NbAgCo2Ni2 (Imm2)
functional: PBEsol
cell volume per atom: 12.2 A^3/atom

TiNb4 (C2/m)
functional: SG4
cell volume per atom: 17.3 A^3/atom

half-Heusler BiNiY, 8 GPa
functional: PBEsol
cell volume per atom: 20.2 A^3/atom

trigonal BeSe (P3̄m1)
functional: r2SCAN+D3(BJ)
cell volume per atom: 18.3 A^3/atom

orthorhombic Sc₂MgO₄ (Cmce)
functional: r2SCAN
cell volume per atom: 11.4 A^3/atom

orthorhombic ordered In₀.₅Al₀.₅N (Pmm2)
functional: PBEsol
cell volume per atom: 12.8 A^3/atom

CuPtSn8 (C222)
functional: PET-MAD-S 1.6 (machine-learned potential)
cell volume per atom: 24.1 A^3/atom

orthorhombic Zn₂HgSeTe₂ (Imm2), +0.5% axial strain in the [010] direction
functional: PET-MAD-S 1.6+D3(BJ) (machine-learned potential)
cell volume per atom: 28.3 A^3/atom

hexagonal CrN₂ (P6̄m2)
functional: PET-OMat-S+D3(BJ) (machine-learned potential)
cell volume per atom: 7.8 A^3/atom

orthorhombic TlNi₅ (Cmmm)
functional: BLYP
cell volume per atom: 13.3 A^3/atom

tetragonal NiHf₂La (P4/mmm)
functional: PET-OMat-S (machine-learned potential)
cell volume per atom: 21.5 A^3/atom

trigonal Sn₂GeSe₃ (P3m1), -1.6% (112̄0) biaxial strain
functional: SOGGA11
cell volume per atom: 23.5 A^3/atom